bilayer of α-In2Se3 (fourfold side up) on α-In2Se3 (fourfold side down) midway between AbBcA BaCcB and AbBcA CbAaC stacking, at +2% biaxial strain, sites lettered from the bottom, anions in capitals
functional: rev-vdW-DF2
remark: not checked against measurements; sensitive to the choice of valence shells
energy relative to AbBcA BaCcB stacking: 27.38 meV per unit cell
interlayer spacing between the facing atomic planes: 3.026 Å

gas-phase reaction ZrF2(OH)2 → ZrF2(OH) + OH
functional: ωB97M-V//PBE0-D3(BJ)
remark: not checked against measurements
bond dissociation enthalpy at 298 K: 533.3 kJ/mol
Gibbs energy of reaction at 298 K and 1 bar: 490 kJ/mol
Gibbs energy of reaction at 500 K and 1 bar: 461 kJ/mol
Gibbs energy of reaction at 700 K and 1 bar: 434 kJ/mol

non-crystalline InGaZnO$_4$ formed by cooling at 270 kelvin per picosecond, metal with a share of the trapped electrons at interstitial H (charge -1; with two electrons trapped on metals)
functional: LAK on r2SCAN geometries
remark: such values missed their lab check; a learned potential made the glass; some sites include a lasting rearrangement of the glass; most sites are probably less stable than at charge +1
size of the quadrupole coupling C_Q of ⁷¹Ga (mean over 8 sites where that is Ga): 19.8 MHz
size of the quadrupole coupling C_Q of ⁷¹Ga (lowest of 8 sites where that is Ga): 9.2 MHz
size of the quadrupole coupling C_Q of ⁷¹Ga (highest of 8 sites where that is Ga): 37.7 MHz
scatter (1σ) of the size of the quadrupole coupling C_Q of ⁷¹Ga (over 8 sites where that is Ga): 10.5 MHz

hexafluorobutadiene adsorbed on Si(100)-(2×1), with one NH2 and one H on each dimer, and every NH2 on the same side of the row, coverage 0.85 per nm², reacted: C4H4N2F6 (with H4N2 from the surface, on Si)
functional: RPBE-D3//r2SCAN+rVV10
remark: not checked against measurements; other products may be lower
reactive adsorption energy from the gas (negative if exothermic): -0.65 eV